HSE06+D3 run on Ca2Al2S5 (P-3m1), on the lattice of Ca2Al2Se5 finished: mean nearest-neighbour distance = 2.436 Å, mean first-shell distance at the S site = 2.580 Å
r2SCAN+D3(BJ) run on In2B3N4As (Imm2), +4.5% biaxial strain in the (001) plane, other dimensions held finished: mean nearest-neighbour distance = 1.786 Å, distance from indium to the closest atom in its first coordination shell = 2.083 Å, longest In bond length in the first coordination shell = 2.228 Å